Calculated properties

monoclinic ordered Si0.5Sn0.25Ge0.25 (Cc, monoclinic), +1% axial strain in the [001] direction
functional: GFN1-xTB (tight binding)
remark: without LO-TO splitting
highest zone-center phonon: 470 cm-1

Cs3K3BrCl2I3 (Cm)
functional: r²SCAN
remark: doubtful
hole mass (harmonic mean over directions): 1.662 m_e

monoclinic ordered TaSi0.5Ge0.5 (P2/m, monoclinic)
functional: PET-OMAD-S (machine-learned potential)
bulk modulus: 175 GPa

CaZrTiPt2 (I-4m2)
functional: HSE
theoretical band gap: 0.00 eV

monoclinic ordered Cu5Sn0.5Ge0.5 (C2/m, monoclinic), at p = 1.5 GPa
functional: HSE
theoretical band gap: 0.00 eV

Mo3W3Pt2 (R32)
functional: HSE
theoretical band gap: 0.00 eV

hexagonal Mo2Al2C (P6_3/mmc, hexagonal)
functional: r²SCAN
resistivity from phonons at 300 K (in the basal plane): 18.57 μΩ cm
resistivity from phonons at 300 K (along c): 388.2 μΩ cm
electron-phonon coupling constant λ: 0.347
electrons' mean free path at 300 K: 6.643 nm

orthorhombic RuPtO4 (Cmmm, orthorhombic)
functional: AM05
density of states within about 0.2 eV of the Fermi level: 0.639 states/eV per atom